Computed values

crystal  space group  theory  remark  ΔHf [eV/atom]
ordered TiIn0.5Ga0.5  P4/mmm, No. 123  rVV10  -  -0.26
ordered Mg0.25Zn0.75S0.625Se0.375  P3m1, No. 156  HSE  doubtful: it includes the strain energy of another functional's geometry  -1.06